DFT results

compound	system	theory	remark	isotropic part of the ²⁹Si hyperfine tensor [MHz]	silicon-29 dipolar hyperfine coupling constant (A∥ − A_iso)/2 [MHz]
diamond cubic Si	Se_Si–Ge_Si pair, charge +1, spin 1/2, about C3v symmetry, nucleus: Si with 4 Si at 2.35 to 2.36 Å, 3.67 Å from the atom with the most spin, mean of 3 alike	r2SCAN on HSE06 geometries	probably depends on the cell's size; the isotropic part lacks core polarization	-9.96	-0.61
4H-SiC	Fᵢ–Si_C pair, 4H polytype, charge 0, spin 1/2, on the hexagonal site of C, about Cs symmetry, nucleus: Si with 3 C at 1.84 to 1.91 Å, 1 F at 2.07 Å and 1 Si at 2.22 Å, 2.22 Å from the atom with the most spin	DD-PBE0 on HSE06 geometries	this charge is never the stable one; the isotropic part lacks core polarization	-41.2	-13.5